Simulation summary

CdAs₂ [I4₁22, No. 98], As-site Si, at the defect's most favorable μ limit; r2SCAN+rVV10 with HSE06 band edges; charge-state 0 formation energy (E_F at the VB maximum): 1.81 eV; charge-state -1 formation energy (E_F at the VB maximum): 1.82 eV